r2SCAN predicts that Sn3GeO5 in P21 has an elastic constant C44 of 25.8 GPa, an elastic constant C55 of 22.0 GPa, an elastic constant C66 of 35.6 GPa, an elastic constant C15 of 1.0 GPa, an elastic constant C25 of -2.2 GPa and an elastic constant C35 of -4.4 GPa.
r2SCAN+rVV10 gives MgMnGa₄Se₈ in No. 81 an elastic constant C11 of 58.1 GPa, an elastic constant C12 of 26.7 GPa, an elastic constant C13 of 35.4 GPa, an elastic constant C33 of 60.4 GPa, an elastic constant C44 of 33.4 GPa and an elastic constant C66 of 27.1 GPa.
r2SCAN predicts that SrCa₈ in No. 139 has an elastic constant C11 of 33.2 GPa, an elastic constant C12 of 3.0 GPa, an elastic constant C13 of 15.0 GPa, an elastic constant C33 of 21.4 GPa, an elastic constant C44 of 15.9 GPa and an elastic constant C66 of 3.9 GPa.
r2SCAN+rVV10 predicts that InAsS₃ in No. 36 (remark: elastically unstable) has an elastic constant C11 of 125 GPa, an elastic constant C12 of 17.5 GPa, an elastic constant C13 of 39.7 GPa, an elastic constant C22 of 40.4 GPa, an elastic constant C23 of 10.2 GPa and an elastic constant C33 of 103 GPa.
r2SCAN+U gives Mn2ScTaO6 in P21/c an elastic constant C11 of 283 GPa, an elastic constant C12 of 137 GPa, an elastic constant C13 of 103 GPa, an elastic constant C22 of 337 GPa, an elastic constant C23 of 114 GPa and an elastic constant C33 of 308 GPa.
r2SCAN predicts that BaPdInGe₂ in No. 107 has an elastic constant C11 of 116 GPa, an elastic constant C12 of 39.5 GPa, an elastic constant C13 of 48.1 GPa, an elastic constant C33 of 107 GPa, an elastic constant C44 of 33.3 GPa and an elastic constant C66 of 25.9 GPa.
r2SCAN gives MnPS in P21/c an elastic constant C44 of 57.7 GPa, an elastic constant C55 of 55.9 GPa, an elastic constant C66 of 96.7 GPa, an elastic constant C15 of -11.0 GPa, an elastic constant C25 of -12.0 GPa and an elastic constant C35 of -30.9 GPa.
r2SCAN predicts that AgPtO₂ in No. 10 has an elastic constant C46 of -16.9 GPa.